{"formula": "Mo(110), with half a layer of O in threefold hollows (2×1)", "case": "surface Mo atom (bonded to 2 O and 10 Mo, and to Cl of the adsorbate; 1.1 Å below the adsorbate-free surface's top heavy atom) beside reacted HCl (split into Cl (on Mo) and H (on Mo)), coverage 0.89 per nm²", "xc": "r2SCAN+rVV10", "remark": "other products may be lower", "shortest bond length Mo-O [Å]": 2.05, "longest bond length Mo-O [Å]": 2.08, "shortest bond length Mo-Mo [Å]": 2.68, "longest bond length Mo-Mo [Å]": 3.17, "bond length Mo-Cl (to the adsorbate) [Å]": 2.59}